First-principles data

Calculations on Co(acac)3 adsorbed on α-cristobalite SiO2(101) with 4.9 single silanols per nm² (molecular adsorbate, areal density 0.61 nm⁻²) with RPBE-D3//r2SCAN+rVV10 (remark: the same calculation in r2SCAN+rVV10 missed its lab check) yield an adsorption energy E_ads (negative = exothermic) of -1.18 eV. Calculations on atomic S adsorbed on bare α-Al2O3(0001) (0.73/nm² coverage) with RPBE-D3//r2SCAN+rVV10 (remark: not checked against measurements) yield an adsorption energy E_ads (negative = exothermic) of -1.88 eV.